Hf2Ni3Al5 (space group Fm-3m), (110) surface, no spin
functional: DFT-r2SCAN
E$_{surf}$: 1.6 J/m^2

AlNi$_3$GdB (space group #191), (10$\bar{1}$1) face
functional: DFT-r2SCAN
E$_{surf}$: 1.7 J/m^2